PBEsol gives niobium molybdenum nitride (NbMoN<sub>2</sub>) (No. 164) (under biaxial strain of +3% in the (11-20) plane) a strain component in the direction normal to (11-20) of -2.183 %.

MACE-MPA-0 (machine-learned potential) gives the Mn-Co-Sn compound MnCoSn<sub>4</sub> (No. 97) (under biaxial strain of +0.75% in the (110) plane) a volume of 20 Å³/atom.

PBEsol gives gallium indium nitride (Ga<sub>4</sub>InN<sub>5</sub>) (No. 166) (under biaxial strain of +0.5% in the (0001) plane) a cell length a of 3.060 angstrom, a unit-cell parameter c of 37.36 angstrom, a mass per unit volume of 7.626 g/cm^3, an average nearest-neighbor distance of 2.145 angstrom, a shortest N–X distance (X in the first shell) of 2.119 angstrom and a longest N bond length in the first coordination shell of 2.274 angstrom.

MACE-MPA-0+D3(BJ) (machine-learned potential) gives zinc tin oxide (ZnSnO<sub>2</sub>) (No. 129) a volume of 15 Å³/atom.